| formula | case | functional | shortest interfacial S-W bond, adsorbate S to substrate W [Å] |
|---|---|---|---|
| PhSH adsorbed on W(110), with half a layer of O in threefold hollows (2×1) | intact molecule, surface coverage 0.88 nm^-2 | vdW-DF2 | 2.85 |